Computed values

r2SCAN run on (11-20)-oriented FeCo2Ni2 surface [R3m], 6.1 Å film finished: E_vac − EF = 4.26 eV
r2SCAN run on NbNi2Sn, film, in (110) orientation,, about 11 Å thick finished: E_vac − EF = 4.61 eV